Calculated properties

With ωB97M-V/SMD//B3LYP-D4 with no outer waters, we obtain for [Ga(C2H3N3)(H2O)5]³⁺ in aqueous solution (octahedral, singlet, ligand bound by 1 ring N, protonated at ring N; ligand, in any protonation state: 1,2,4-triazole) a Wiberg index of the bond between gallium and the ligand's endocyclic nitrogen of 0.48, a lowest Ga–OH2 Wiberg bond index of 0.39 and a maximum Ga–OH₂ Wiberg bond index of 0.40.